formula & symmetry & case & lab value & theory & remark & result \\
\hline
AlB3N4 & Pmm2 & - & - & GFN1-xTB (tight binding) & doubtful: it relaxed to a cell whose proportions differ from the given one's by over 8% & volume 11.5 Å³ per atom \\
F$_2$O$_2$W & Pmc2$_1$, #26 & under biaxial strain of +2% in the (100) plane, other dimensions fixed & - & rev-vdW-DF2 & - & theoretical band gap 2.48 eV \\
CoCu$_2$S$_4$Sn & Fmm2, #42 & - & CoCu2S4Sn (tetragonal, I-42m): density 4.56 g/cm³ (calculated from lattice parameters, X-ray) & DFT-PBEsol & - & density 4.827 g/cm³; mean distance to the nearest neighbour 2.251 Å; lattice constant a 7.526 Å; lattice constant b 7.559 Å; lattice constant c 10.47 Å; mean distance from the Co site to its 4 nearest neighbours 2.204 Å \\
RuSi$_2$ & Fm-3m, #225 & - & - & r2SCAN+rVV10 & - & volume 14.9 Å³ per atom \\
MnNi$_6$Pd & P4/mmm, #123 & - & - & DFT-PBE & - & density of states within about 0.2 eV of the Fermi level 1.356 states/eV per atom; spin polarisation near the Fermi level -49.59 %; largest spin moment on one atom 3.308 μB \\
O$_6$SnTi$_2$ & C2, #5 & (001) biaxial strain, ε = +1% & - & DFT-PBEsol & - & theoretical smallest direct gap 3.619 eV \\
Ga3Al3N5P & Cm & +3% biaxial strain in the (001) plane, other dimensions held & - & DFT-PBEsol & - & mean distance to the nearest neighbour 1.975 Å; shortest distance from Al to its first shell of neighbours 1.872 Å; longest distance from Al to its first shell of neighbours 1.963 Å \\
GeO$_8$Ti$_3$ & Cm, #8 & - & - & DFT-PBEsol & - & shortest distance from Ti to its first shell of neighbours 1.906 Å; longest distance from Ti to its first shell of neighbours 2.022 Å \\
half-Heusler PtSnTh & - & - & - & AM05 & - & bulk modulus 120 GPa \\
Na2H3CO4F & P21/m & -2% biaxial strain in the (010) plane & - & mBJ & doubtful & hole mass (harmonic mean over directions) 8.059 m_e \\
CoFePt$_2$ & P4/mmm, #123 & - & - & EAM (force field) & - & lowest optical phonon at the zone centre (negative if imaginary) 102.8 cm⁻¹ \\
CdCoO$_3$ & P4/mmm, #123 & initially P4/mbm & - & LAK & doubtful: it includes the strain energy of another functional's geometry & energy relative to the P4/mmm structure 0.44 meV/atom \\
NbWMo2S8 & Imm2 & +1.5% biaxial strain in the (010) plane & - & PBE+D3(BJ) & - & energy relative to the unstrained cell 6.248 meV/atom; mean in-plane stress, positive in tension 3.916 GPa \\
Br$_4$CuNaRb & I-4m2, #119 & - & - & revPBE & doubtful: the smearing may have much effect on the result & theoretical band gap 0.00 eV \\
tetragonal O$_3$PbTi & - & (110) biaxial strain, ε = -3.6% & - & DFT-HSE06 & - & theoretical smallest direct gap 3.819 eV \\
CoZnTe2 & P-4m2 & +1.5% biaxial strain in the (001) plane & - & DFT-PBEsol & - & strain normal to the (001) plane -1.926 % \\